[vdW-DF] Ni10PbSiAs2 (space group I4/mmm, no. 139) (remark: doubtful: it includes the strain energy of another functional's geometry): ΔH_mix relative to Ni5PbAs (P4/mmm) and Ni5SiAs (P4/mmm) = 19.95 meV per atom